Within transition-state theory on r2SCAN+rVV10, the reaction H2O(g) → OH* + H* (dissociative adsorption) at two neighbouring top atoms (bare C and bare C) on otherwise H-covered 4H-SiC(0001̄) (0.98 nm² cell) (remark: this method missed its lab check on barriers; a lower path may exist; a spin crossing wasn't calculated) is found to have a log10 of the reaction rate per free site in s⁻¹ from the gas at 1 Torr and 1100 °C of 1.9, a log10 of the reaction rate per free site in s⁻¹ from the gas at 1 Torr and 1350 °C of 2.3 and a log10 of the reaction rate per free site in s⁻¹ from the gas at 1 Torr and 1600 °C of 2.6.
Within r2SCAN+rVV10, one triplet O2 molecule in GeS₂ with an amorphous structure (at one cell's lowest site, centred 2.77 Å from the nearest atom of the undisturbed glass, closest contact O to S 3.29 Å) (remark: not checked against measurements; a learned potential made the glass; the search can miss sites where the gas takes an electron or reacts) is found to have an E(host + dissolved gas) − E(host) − E(free gas) of -0.27 eV and a zero-point energy (ZPE) contribution to the energy of solution of 0.02 eV.